Calculated properties

According to r2SCAN, a Hf–vacancy defect pair (Hf_Al–V_Al) in aluminium nitride (AlN) (q = -2) has an atoms-in-molecules (AIM) charge of one nitrogen atom 1.6 Å from the defect's center of -2.03 e, an atoms-in-molecules (AIM) charge of one nitrogen atom 1.8 Å from the defect's center of -2.30 e, a mean Bader charge per atom for 2 N atoms lying 2.7 Å from the defect center of -2.22 e, a mean Bader charge per atom for 2 Al atoms lying 2.7 Å from the defect center of 2.40 e, a mean Bader charge per atom for 2 N atoms lying 3.0 Å from the defect center of -2.32 e and a mean Bader charge per atom for 3 Al atoms lying 3.4 Å from the defect center of 2.40 e.
At the r2SCAN level, N in an interstitial position (N_i) in titanium(IV) carbide (TiC) (space group Fm-3m) (competing low-energy geometry, N_C plus the kicked-out C in an off-lattice position, N coordination: 6 Ti + 1 C, d(N–nearest ideal C site) = 0.17 Å) shows a partial charge on nitrogen from Bader analysis of -1.64 e and a N Bader volume of 11.2 Å3.
According to r2SCAN on r2SCAN+rVV10 geometries, an N atom (in C2H6N; bonded to 2 C, and to 2 Ga of the surface) of the adsorbed product of the step Hf(NMe2)4 → Hf(NMe2)3* + NMe2* on clean β-Ga2O3(010) surface (adsorbate coverage of 0.73 per nm²) (remark: the surface is metastable, as it has a lower form; the product may have lower forms) has a net Bader charge of the nitrogen atom in the ground state of -1.25 e, a Bader charge of N with the core hole (hole charge included) of -1.20 e and a ΔN_Bader of the adsorbate (core-hole state minus ground state, overestimates charge transfer) of 0.35.
According to r2SCAN on r2SCAN+rVV10 geometries, an N atom (bonded to 2 C and Ti, and to W of the surface; one of 3 alike) of intact adsorbed Ti(NMe2)4 on bare W(110) (coverage 0.88 per nm²) (remark: at best metastable, as a reacted form is lower) has a net Bader charge of the nitrogen atom in the ground state of -1.27 e, a Bader charge of N with the core hole (hole charge included) of -1.22 e, a ΔN_Bader of the adsorbate (core-hole state minus ground state, overestimates charge transfer) of 0.63 and an initial-state ΔBE(N 1s) range across like atoms (max − min) of 0.19 eV.